Calculated properties

[r²SCAN+rVV10 with HSE06 band edges] 2H-molybdenum(IV) selenide, Ba at the Mo position (remark: such peaks were too low in GaN): PL peak position for radiative hole capture by the -2 charge state = 0.85 eV
[collision-limit rate theory on PW6B95-D3(BJ)//ωB97X-D3(BJ)] the gas-phase protolysis IrCl(CO)3 + (CH3)3CNH2 → Ir((CH3)3CNH)(CO)3 + HCl (remark: the same calculation in ωB97M-V missed its lab check on rates; no saddle was found, and the real rate may be far lower): log10 rate constant (upper bound, cm3 molecule-1 s-1, 100 °C, high-P limit) = -24.4, log10 rate constant (upper bound, cm3 molecule-1 s-1, 200 °C, high-P limit) = -21.6, log10 rate constant (upper bound, cm3 molecule-1 s-1, 300 °C, high-P limit) = -19.8, log10 rate constant (upper bound, cm3 molecule-1 s-1, 400 °C, high-P limit) = -18.4
[HSE06//r²SCAN+rVV10] HF-covered rutile SnO₂(110) (7.0 HF/nm², initially bare), 1.29 nm² cell (remark: sensitive to the slab's thickness): valence-band maximum (VBM) of the upper half-slab on the absolute vacuum scale = -9.75 eV, vacuum-referenced CBM projected on the upper half of the slab = -5.85 eV
[rev-vdW-DF2] clean palladium (111) surface, ordered monolayer of the amine C8H19N (R-NH2 → RNH2*, R = octyl), 3.81 molecules per nm², 1 per cell (remark: this kind of calculation missed its lab check; r2SCAN+rVV10's magnetism here may be an artefact; such tilts were far too large): tail tilt angle θ from the surface normal = 49 degrees
[r²SCAN] amorphous In-Zn oxide (In:Zn = 1:2), O atom (bonded to 1 In and 2 Zn; to 1 In and 3 Zn without the defect; 1.48 Å from the defect) at interstitial H (charge +1; as a hydroxyl; nearest metals Zn at 2.3 Å, Zn at 2.4 Å, Zn at 2.5 Å, In at 2.6 Å and Zn at 2.7 Å) (remark: not checked against measurements; a learned potential made the glass; includes a lasting rearrangement of the glass; without the cell's charged background, about 0.2 eV higher per unit of positive charge; with the core hole its sign may differ): O 1s binding energy shift in the initial-state approximation, relative to the O mean in the pristine film = 0.07 eV, initial-state oxygen 1s core-electron binding energy minus that of the same atom without the defect = 0.20 eV
[RPBE//r²SCAN+rVV10] SnF₄ (001), reaction Sn* + NMe3(g) → Sn(NMe3)* at a top Sn atom (originally bonded to 6 F), 1.65 nm² cell (remark: not checked against measurements): reaction energy for uptake of the ligand = -0.93 eV
[HISS] Si•(Si₂Ge) dangling bond near the SiO₂/Si₀.₅Ge₀.₅(001) interface with the Si₀.₅Ge₀.₅ held to the Si in-plane lattice, 0.8 Å into the Si0.5Ge0.5 from interface 2, total charge +1, reaction: Si-H + H in a bond of the channel → bare Si + H2 (remark: one path at one site in one model; the H2 is bound to the site; the reactants have a lower arrangement; the same calculation in HSE06 missed its lab check): Ea (forward) = 0.95 eV, ΔE_rxn = 0.54 eV
[rev-vdW-DF2] HCOOH on O/Mo(110) at an O precoverage of 6.2 atoms/nm², 1.12 nm² cell (remark: this method missed its lab check on clean surfaces): change in adsorbate binding energy from the clean surface (positive = weakened, negative = strengthened) = 0.39 eV
[HSE06] zinc-blende gallium monophosphide (F4̄3m), Re at the Ga position, in its lowest form at each charge (remark: a doubtful electronic state; it may have changed its form; not checked against measurements): (+1/0) transition level above the valence band maximum under +2% biaxial (001) in-plane strain, for the lowest-energy orientation = 0.302 eV
[r²SCAN with a full core hole] amorphous 2:1:2 indium-gallium-zinc oxide, O atom (neighbours Ga at 1.86 Å (which has 5 O), Zn at 2.01 Å (4 O), In at 2.08 Å (5 O)), defect-free, quenched sample 5, 1 eV broadening, energy scale calibrated to ZnO's measured peak (remark: such values missed their lab check; a learned potential made the glass): X-ray absorption onset E_onset at the O K edge (0.25 Mb criterion) = 531.75 eV, center of mass of the O K-edge XAS spectrum between 528 and 548 eV = 538.40 eV, energy of the 1st of 3 peaks in the oxygen K-edge X-ray absorption spectrum = 533.8 eV, absorption peak position E_peak at the O K edge (peak 2 of 3) = 536.3 eV, position of the 3rd of 3 oxygen K-edge X-ray absorption peaks = 543.2 eV
[HSE06 ΔSCF on r²SCAN+rVV10 geometries] fluorinated monoclinic HfO₂(001) with 7.6 × 10¹⁴ bridging F atoms/cm², N atom (in H6NSi2; bonded to 2 Si, and to Hf of the surface) of reacted trisilylamine (split into H6NSi2 (on Hf) and SiH3 (on O)), coverage 0.95 per nm² (remark: not checked against measurements; one of several forms of this termination; the surface is metastable, as it has a lower form; other products may be lower): EB(N 1s) − EB(N 1s of N bonded to 3 Si in gas-phase SiH₃(NSi₂H₆)) = -1.51 eV
[HSE06 on r²SCAN geometries] a-InGaZnO₄ obtained at a quenching rate of 270 K ps⁻¹, Ga atom (neighbours O at 1.83, 1.85, 1.85 and 1.87 Å; nearest metal Ga at 3.02 Å; 2.35 Å from the defect) at interstitial H (charge +1; as a hydroxyl; nearest metals Ga at 2.4 Å, Zn at 2.5 Å, Ga at 3.2 Å, Ga at 3.3 Å and In at 3.4 Å) (remark: such values missed their lab check; a learned potential made the glass): nuclear quadrupole coupling constant C_Q of ⁷¹Ga = -13.5 MHz, EFG tensor asymmetry = 0.78
[LC-ωPBE-D3(BJ)/SMD//B3LYP-D4] aqueous cleavage of the Ge-Ge bond of Ge(OH)-Ge at a corner of a ten-atom cage cut from germanium and capped with H, as on a (111) face (a cluster model of germanium) by HF, 3 further explicit waters, etchant at 1 mol/L, associative path (remark: this method missed its lab check): Gibbs energy change ΔG for forming the prereaction complex from the separated reactants at 25 °C = 12.6 kJ mol⁻¹, first transition-state free energy referenced to the reactants at infinite separation (germanium–fluorine bond formation, 25 °C) = 102.8 kJ mol⁻¹, Gibbs energy change from the separated reactants to the first intermediate (adduct) at 25 °C = 99.9 kJ mol⁻¹, Gibbs free energy of the second intermediate (bond cleaved, new group on the central atom) relative to the separated reactants at 25 °C = 153.1 kJ mol⁻¹, Gibbs energy ΔG of transition state 3 (hydrogen transfer step) with respect to infinitely separated reactants at 25 °C = 146.6 kJ mol⁻¹, relative Gibbs energy of the post-reaction complex (25 °C, separated reactants as zero) = 16.9 kJ mol⁻¹
[PBEsol on r²SCAN geometries] titanium monosilicide (Pnma), Mn at the Si position: magnetic moment on the Mn atom = 0.92 Bohr magnetons
[harmonic transition-state theory on RPBE//rev-vdW-DF2] the reaction AlCl3* → AlCl2* + Cl* on Al-terminated RuAl(100) precovered with 1.9 chd per nm², 1.61 nm² cell, chd: 1,3-cyclohexadiene (remark: the saddle has no imaginary mode on a rigid slab; may be too fast, as any rise to the separated fragments isn't counted): log10(kf/s⁻¹) at 200 °C = 7.0, log10(kf/s⁻¹) at 300 °C = 8.0, log10(kf/s⁻¹) at 400 °C = 8.8, common logarithm of the reaction probability per surface collision from the gas phase at 300 °C, layer blocking not included = 0.0
[r²SCAN] a-GaZnO (Ga:Zn = 2:1), Ga atom (bonded to 5 O; 2.44 Å from the defect) at interstitial H (charge +1; as a hydroxyl; nearest metals Zn at 2.3 Å, Ga at 2.4 Å, Zn at 2.8 Å, Ga at 3.0 Å and Ga at 3.1 Å) (remark: not checked against measurements; a learned potential made the glass; without the cell's charged background, about 0.2 eV higher per unit of positive charge; with the core hole its sign may differ): Ga 1s binding energy shift in the initial-state approximation, relative to the Ga mean in the pristine film = -0.02 eV, initial-state gallium 1s core-electron binding energy minus that of the same atom without the defect = 0.02 eV
[LAK on r²SCAN geometries] amorphous In-Ga-Zn oxide (In:Ga:Zn = 3:2:1), O atom (neighbours Ga at 1.81 Å (which has 4 O), Ga at 1.88 Å (5 O), In at 2.10 Å (6 O); 3.44 Å from the defect) at an O vacancy (charge 0; the missing O was bonded to 3 In and 1 Ga; nearest metals In at 1.9 Å, In at 2.1 Å, In at 2.4 Å, Ga at 2.4 Å and Ga at 3.7 Å) (remark: such values missed their lab check; a learned potential made the glass; it may ionize in a larger cell; the sign means little, as η is near 1): ¹⁷O C_Q = 3.56 MHz, EFG tensor asymmetry = 0.94
[r²SCAN] interstitial oxygen near the interface between amorphous HfO₂ and the underlying amorphous In₂O₃, 3.1 Å into the amorphous HfO2 from interface 1, bonded to 3 Hf at charge 0, bonded to 3 Hf at charge -2, Fermi level at the VBM of amorphous In2O3, against O2 molecules (remark: one site in one model; includes a wider rearrangement of the stack; the defect moves or rebonds away from this site; not converged with the cell's size; its depth differs with its charge; not checked against measurements): E^f (q = -2) = 1.15 eV
[DD-PBE0 on HSE06 geometries] alpha-Al2O3 (R-3c), Ca on Al's site next to N on O's site, charge +1, spin 1/2, about C1 symmetry, nucleus: Ca with 5 O at 2.09 to 2.50 Å and 1 N at 2.40 Å, part of the defect, 2.4 Å from the atom with the most spin (remark: this charge is never the stable one; the isotropic part lacks core polarization): isotropic hyperfine coupling constant a_iso of ⁴³Ca = 1.42 MHz, anisotropic ⁴³Ca hyperfine constant b (A∥ = a + 2b) = -0.14 MHz
[HSE06] zirconium(IV) silicate (I4₁/amd), Ir at the Si position (remark: spin-orbit coupling matters here, and is left out; less sure for a partly filled d or f shell; the host's gap may be too narrow): ε(0/−) − Ev = 3.75 eV, Ec − ε(0/−) = 2.71 eV, ε(3−/4−) − Ev = 5.36 eV, Ec − ε(3−/4−) = 1.10 eV
[HSE06 ΔSCF on r²SCAN+rVV10 geometries] α-cristobalite SiO2(101) with 4.9 single silanols per nm², C atom (in C2H7GaN; bonded to 2 H, C and Ga) of the adsorbed product of the step O-GaEt2* + NH3 → O-GaEt(NH2)* + C2H6 (earlier: GaEt3 binds at O-H and loses Et as C2H6), coverage 0.61 per nm² (remark: not checked against measurements; the product may have lower forms): core-level C 1s binding-energy shift relative to C bonded to 2 H, C and Ga in gaseous GaEt3 = 0.46 eV
[PBEsol] wurtzite Zn₀.₆₇Mg₀.₃₃O doped with 4.17% Be on the cation sites, stress-free, one quasi-random Zn30Mg16Be2O48 cell (remark: not checked against measurements): thickness-mode electromechanical coupling coefficient kt² = 10.9 %
[ωB97M-V/SMD//B3LYP-D4 with 12 explicit outer waters plus a DLPNO-CCSD(T) correction found without them] reaction [Sn(C₂O₄)(H₂O)₂] + C₂O₄²⁻ ⇌ [Sn(C₂O₄)₂]²⁻ + 2 H₂O in aqueous solution, ligand, in any protonation state: oxalate (remark: the same calculation in ωB97M-V/SMD missed its lab check; the method's mean absolute error on like measurements is 2.3 log units): log10 K_assoc at T = 25 °C = 9.3
[rev-vdW-DF2] pristine Ru(0001), band of the C-H stretch of CH2 bonded to three Ru (the higher in wavenumber of 2 such; one mode per cell) at the reacting site after the step Me* → CH2* + H* (earlier: Me is adsorbed alone), 1.0 nm² cell (remark: not checked against measurements; the product may have lower forms): IR band intensity per simulation cell (electric field along the surface normal) = 0.9 km/mol